DFT results

| crystal | system | functional | remark | energy of the final state relative to the neutral site alone and HF in the gas [eV] |
|---|---|---|---|---|
| an O vacancy near the interface of HfO2/SiO2 on Si0.75Ge0.25(001) strained to Si | 0.7 Å into the amorphous SiO2 from interface 1, the upper (001) face of Si0.75Ge0.25 against SiO2, total charge 0, reaction: Si-Si + HF → Si-F + H-Si | DFT (r2SCAN) | one path at one site in one model; the products have a lower arrangement; not checked against measurements | -1.95 |